transition-state theory on rev-vdW-DF2//r2SCAN+rVV10 predicts that bis(cyclopentadienyl)ruthenium adsorbed on a full inhibitor layer of aniline (bound by aniline → C6H6N* + ½ H2; 1.9 per nm²) on clean (0001) facet of Ru (slab cell with a surface area of 1.57 nm²) (remark: not checked against measurements; with estimated vibrations) has an Arrhenius Ea for molecular desorption at 250 °C of 0.65 eV, a log10 of the rate constant for non-dissociative desorption in s⁻¹ at 150 °C of 8.6, a log10 of the rate constant for non-dissociative desorption in s⁻¹ at 250 °C of 10.1 and a log10 of the rate constant for non-dissociative desorption in s⁻¹ at 350 °C of 11.1. transition-state theory on optB88-vdW//r2SCAN+rVV10 predicts that pyridine adsorbed on bare Mo(110) (1.12 nm² cell) (remark: not checked against measurements) has an Arrhenius Ea for molecular desorption at 250 °C of 2.67 eV, a log10 of the rate constant for non-dissociative desorption in s⁻¹ at 150 °C of -13.6, a log10 of the rate constant for non-dissociative desorption in s⁻¹ at 250 °C of -7.4, a log10 of the rate constant for non-dissociative desorption in s⁻¹ at 350 °C of -3.3 and a log10 of the rate constant for non-dissociative desorption in s⁻¹ at 450 °C of -0.4. transition-state theory on r2SCAN+rVV10 predicts that tetraisopropoxohafnium adsorbed on amorphous Al2O3 with 7.2 OH per nm² (2.22 nm² cell) (remark: not checked against measurements; includes a surface proton's move; one patch of a glass that a learned potential made; the slab has a lower form) has an Arrhenius Ea for molecular desorption at 250 °C of 2.69 eV, a log10(A_des / s⁻¹) for molecular desorption at 250 °C of 22.8, a log10 of the rate constant for non-dissociative desorption in s⁻¹ at 150 °C of -9.3, a log10 of the rate constant for non-dissociative desorption in s⁻¹ at 250 °C of -3.1, a log10 of the rate constant for non-dissociative desorption in s⁻¹ at 350 °C of 1.0 and a log10 of the rate constant for non-dissociative desorption in s⁻¹ at 450 °C of 4.0. transition-state theory on ωB97M-V//r2SCAN+rVV10 predicts that tetraisopropoxohafnium adsorbed on a full inhibitor layer of (dimethylamino)trimethylsilane (bound by SiMe3(NMe2) + H* → SiC3H9* + C2H7N; 2.8 per nm²), less one molecule per cell, on non-crystalline SiO₂ with 4.1 surface OH groups per square nanometer (slab cell with a surface area of 1.45 nm²) (remark: not checked against measurements; crowded by its periodic images; one patch of a glass that a learned potential made; the slab has a lower form; with estimated vibrations) has an Arrhenius Ea for molecular desorption at 250 °C of 0.90 eV, a log10 of the rate constant for non-dissociative desorption in s⁻¹ at 150 °C of 9.1, a log10 of the rate constant for non-dissociative desorption in s⁻¹ at 250 °C of 11.2 and a log10 of the rate constant for non-dissociative desorption in s⁻¹ at 350 °C of 12.6. transition-state theory on r2SCAN+rVV10 gives HfCl4 adsorbed on a full inhibitor layer of dichlorodimethylsilane (bound by SiMe2Cl2 → SiC2H6* + 2 Cl*; 2.0 per nm²) on clean (110) facet of W (slab cell with a surface area of 1.48 nm²) (remark: not checked against measurements; the inhibitors move aside, over an unknown barrier; with estimated vibrations) an Arrhenius Ea for molecular desorption at 250 °C of 1.09 eV, a log10(A_des / s⁻¹) for molecular desorption at 250 °C of 18.3, a log10 of the rate constant for non-dissociative desorption in s⁻¹ at 150 °C of 5.3, a log10 of the rate constant for non-dissociative desorption in s⁻¹ at 250 °C of 7.8 and a log10 of the rate constant for non-dissociative desorption in s⁻¹ at 350 °C of 9.5. transition-state theory on optB88-vdW//r2SCAN+rVV10 predicts that HfCl4 adsorbed on a full inhibitor layer of acetic acid (bound by AcOH + OH* → C2H3O2* + H2O; 5.6 per nm²), less one molecule per cell, on Cu₂O(100) model of the Cu native oxide, with 5.6 bridging OH sites per nm² (slab cell with a surface area of 1.43 nm²) (remark: not checked against measurements; with estimated vibrations) has an Arrhenius Ea for molecular desorption at 250 °C of 1.65 eV, a log10 of the rate constant for non-dissociative desorption in s⁻¹ at 150 °C of -2.3, a log10 of the rate constant for non-dissociative desorption in s⁻¹ at 250 °C of 1.5 and a log10 of the rate constant for non-dissociative desorption in s⁻¹ at 350 °C of 4.0. transition-state theory on ωB97M-V//r2SCAN+rVV10 gives Si2H6 adsorbed on non-crystalline Si₃N₄ with 4.3 surface NH₂ and 4.3 surface NH per square nanometer (slab cell with a surface area of 1.16 nm²) (remark: not checked against measurements; one patch of a glass that a learned potential made; the slab has a lower form) an Arrhenius Ea for molecular desorption at 250 °C of 0.46 eV, a log10 of the rate constant for non-dissociative desorption in s⁻¹ at 150 °C of 10.3, a log10 of the rate constant for non-dissociative desorption in s⁻¹ at 250 °C of 11.4, a log10 of the rate constant for non-dissociative desorption in s⁻¹ at 350 °C of 12.1 and a log10 of the rate constant for non-dissociative desorption in s⁻¹ at 450 °C of 12.6. transition-state theory on ωB97M-V//r2SCAN+rVV10 gives tetrakis(tert-butoxo)hafnium adsorbed on a full inhibitor layer of aniline (bound by aniline + OH* → C6H6N* + H2O; 4.2 per nm²), less one molecule per cell, on amorphous HfO2 with 6.7 OH per nm² (1.19 nm² cell) (remark: not checked against measurements; crowded by its periodic images; one patch of a glass that a learned potential made; with estimated vibrations) an Arrhenius Ea for molecular desorption at 250 °C of 1.29 eV, a log10 of the rate constant for non-dissociative desorption in s⁻¹ at 150 °C of 5.4, a log10 of the rate constant for non-dissociative desorption in s⁻¹ at 250 °C of 8.4 and a log10 of the rate constant for non-dissociative desorption in s⁻¹ at 350 °C of 10.4.